Calculations on Al<sub>2</sub>Ge<sub>5</sub>O<sub>13</sub> in C2/c, monoclinic with G₀W₀@r²SCAN, before the exciton yield a calculated E<sub>g</sub> (G0W0, no excitonic correction) of 5.75 eV.